The W-vacancy pair (W$_{\mathrm{In}}$–V$_{\mathrm{Ga}}$) in IGZO (P2/m) (Ga and Zn ordered in rows, charge -1, spin 1/2, on the In site with 6 O at a mean 2.19 Å, about C1 symmetry, nucleus: In with 6 O at 2.13 to 2.31 Å, 3.34 Å from the atom with the most spin) was studied in DFT-HSE06 (remark: sensitive to the k-mesh; the isotropic part lacks core polarization), where its principal ¹¹⁵In hyperfine value (smallest in size) equals 344 MHz, its principal ¹¹⁵In hyperfine value (middle in size) equals 345 MHz and its principal ¹¹⁵In hyperfine value (largest in size) equals 360 MHz. the aqueous cleavage of the Ge-Ge bond of GeH2(GeH3)-GeH3 (a cluster model of germanium) by HF2⁻ (no further explicit waters, etchant at 1 mol/L, direct path with no adduct) was studied in LC-ωPBE-D3(BJ)/SMD//B3LYP-D4 (remark: this method missed its lab check; with so few waters the barrier may be far off; ωB97M-V's barriers for Ge and SiGe are far above those from measured etch rates), where its Gibbs energy barrier at 25 °C (largest rise from the reactants or any minimum reached first) equals 151.6 kJ/mol and its log10 of the Eyring rate per bond in s⁻¹ (25 °C, 1 mol/L of etchant) equals -13.8. An O atom (bonded to 1 Si at 1.60 Å and 1 In at 2.08 Å with an angle of 135°; 2.4 Å from the defect's centre; 0.7 Å into the amorphous SiO2 from the interface) at interstitial H (charge +1; 0.6 Å into the amorphous InGaZnO4 from the interface) in a stack of bilayer model 2 of a-SiO$_{2}$ on top of a-InGaZnO$_{4}$ was studied in DFT-HSE06 (remark: one small model of the interface; atoms move off their sites), where its intrinsic-atomic-orbital (IAO) charge of O (ground state) equals -0.91 e. Within HSE06-D3(BJ)//r2SCAN+rVV10, the reaction Sc(C2H5)2* + F* + Zn(C2H5)2(g) → Sc(C2H5)3* + ZnF(C2H5)(g) at a top Sc atom (originally bonded to 5 F) on five-coordinate site of ScF$_{3}$(100) (in-plane supercell area: 1.62 nm2) (remark: not checked against measurements; includes a rearrangement of the surface) is found to have a reaction energy of the ligand's uptake of 1.97 eV. Within DFT-r2SCAN, W diffusion along the Rh Σ5(001) twist GB (fcc) (remark: this method missed its lab check) is found to have a segregation energy from its most stable site in bulk Rh (negative if bound) of -0.17 eV. Within DFT-PBEsol, an isolated Pt adatom on monolayer WS$_{2}$ under 1.5% biaxial tensile strain (remark: the same calculation in r2SCAN+rVV10 missed its lab check on metal adatoms) is found to have an adsorption energy from the free atom (negative if bound) of -3.437 eV. rs-SrO (16-f.u. supercell, 4 Sr replaced with Ba) (one stress-free quasi-random supercell, space group: P1, pseudocubic axes: a ≤ b ≤ c, single domain, temperature: 0 K, strain: fixed) was studied in DFT (LDA) (remark: the same calculation in r2SCAN+rVV10 missed its lab check), where its lowest principal static permittivity equals 27.5, its middle principal static permittivity equals 28.2 and its highest principal static permittivity equals 33.5. gaseous InMe2(CF3) (name: dimethyl(trifluoromethyl)indium) was studied in binary-encounter-Bethe (BEB) theory on G0W0 levels//ωB97X-D3(BJ) (remark: not checked against measurements), where its electron-impact ionization rate coefficient (Maxwellian electrons, kT = 2 eV) equals 2.3e-16 m³/s, its electron-impact ionization rate coefficient (Maxwellian electrons, kT = 3 eV) equals 2.1e-15 m³/s, its electron-impact ionization rate coefficient (Maxwellian electrons, kT = 5 eV) equals 1.5e-14 m³/s and its electron-impact ionization rate coefficient (Maxwellian electrons, kT = 10 eV) equals 8.9e-14 m³/s. Within DFT-r2SCAN, an H atom (neighbours Ga at 1.57 Å (which has 3 O), Zn at 2.08 Å (4 O); nearest O at 2.53 and 2.82 Å) at an O vacancy holding one H (charge +1; as H on metal; the missing O was bonded to 2 Ga and 1 Zn; nearest metals Ga at 1.8 Å, Zn at 2.0 Å, Ga at 2.8 Å, Zn at 3.3 Å and Ga at 3.5 Å) in amorphous In-Ga-Zn oxide (In:Ga:Zn = 1:3:2) (remark: such values missed their lab check, which had only other elements; a learned potential made the glass; includes a lasting rearrangement of the glass) is found to have a quadrupole coupling C_Q of ²H of 0.079 MHz and a field-gradient asymmetry η of 0.14. Within HSE06 on r2SCAN+rVV10 geometries, wurtzite GaN co-doped with Sr (4.17% of cation sites) and Sn (4.17% of cation sites) (stress-free, single Ga$_{44}$Sr$_{2}$Sn$_{2}$N$_{48}$ special quasirandom structure, lowest-barrier path found without constraints for polarization reversal in 48 formula units) (remark: not checked against measurements) is found to have a switching barrier of 96.1 meV per formula unit. The etch step (*O)3SiF + HF(g) + NH3(g) → (*O)2SiF2 + *OH + NH3(g) (HF breaking the Si-O back bond, with NH3 as the proton's relay) on amorphous SiO2 with 4.1 OH per nm² (at a site where one Si atom starts bonded to F at 1.59, O at 1.60, O at 1.63, O at 1.63 Å, 1.45 nm² cell) was studied in ωB97M-V//r2SCAN+rVV10 (remark: r2SCAN+rVV10 missed its lab check on barriers; a better way to the gas may need less; one patch of a glass that a learned potential made; one site of one small amorphous model; the reference surface relaxed to a lower form; the surface is metastable, as it has a lower form), where its overall barrier (largest rise from any state to a later one, desorption included) equals 0.69 eV. Within LAK ΔSCF on r2SCAN geometries, the O atom (of those within 4 Å) whose 1s level changes most at an O vacancy (charge +2) in amorphous In-Ga-Zn oxide (In:Ga:Zn = 2:1:2) (remark: not checked against measurements; a learned potential made the glass; some sites include a lasting rearrangement of the glass) is found to have a scatter (1σ) of the core-level O 1s binding-energy shift (over 31 sites) of 0.47 eV.